Calculated properties

- Sc3RuAg2, thin (110)-oriented layer, approximately 9 Å thick, indexed in the ordered unit cell, with Mg on the outermost Ag sites: HSE06 work function 4.14 eV
- rhombohedral BaMgAuZn(11-20) slab (R3m), 4.7-Å-thick slab: r2SCAN work function 2.54 eV
- tetragonal Zr5Fe4Rh(1 1 0) slab (P4/mmm), 4.5-Å-thick slab: HSE06 work function 3.88 eV
- tetragonal TiNi3Al4(1 0 0) slab (I4/mmm), 5.8-Å-thick slab: HSEsol work function 4.59 eV
- tetragonal Pd3Cu2(1 1 0) slab (P4/mmm), 7.7-Å-thick slab: r2SCAN work function 4.98 eV
- Ag3Sn, thin (100)-oriented layer, ~9 Å thick ({11-20} of the parent hexagonal lattice): HSE06 work function 4.20 eV
- TeO3, Cl substituting for O in a sheet, 1 in 24: HLE17 (remark: doubtful) work function 8.63 eV
- Ca3Ag2Zn (P4/mmm), (101) surface, 13.8 Å film: TASK work function 2.66 eV
- monoclinic Mg2ZnN2(1 0 0) slab (C2/m), 4.6-Å-thick slab: rev-vdW-DF2 work function 4.18 eV
- rhombohedral HfZr2MoC4(11-20) slab (R3m), 4.8-Å-thick slab: N12 work function 3.34 eV
- trigonal Au2In6Sn(10-10) slab (P-3m1), 8.0-Å-thick slab: HSE06 work function 4.04 eV
- MgNiSn2 (Cmmm), (100) surface, 6.9 Å film: PBEsol work function 4.25 eV